First-principles data

Iridium diffusion by exchange with a vacancy in tungsten disilicide (WSi$_2$) (I4/mmm, tetragonal) (starting from Ir on Si's site and a vacancy of Si, whose lowest pair has Ir moved to W's site, rich limits set by the pure elements or spontaneous vacancies, ignoring other compounds) was studied in DFT (r2SCAN) (remark: this method missed its lab check; may not be converged with the cell's size; an upper bound; sensitive to the numerical settings; diffusion in real samples may be far faster), where its W-rich activation energy for diffusion via equilibrium vacancies equals 1.90 eV and its Si-rich activation energy for diffusion via equilibrium vacancies equals 2.37 eV.

Within hybrid DFT (HSE06), a nitrogen–vacancy defect pair (NO–VGa) in monoclinic gallium oxide (on the Ga site with 4 O neighbours at a mean 1.84 Å and the O site with 3 Ga neighbours at a mean 1.91 Å, net spin 1 μB at charge +3 and 0 μB at charge +2, in a metastable form at charge +2) (remark: one charge is never the lowest (negative U); the same atoms are lower as another defect; it has rearranged away from the named sites; such energies were too low in their lab check) is found to have a vertical luminescence energy for conduction-band electron capture, initial defect charge +3 of 0.40 eV.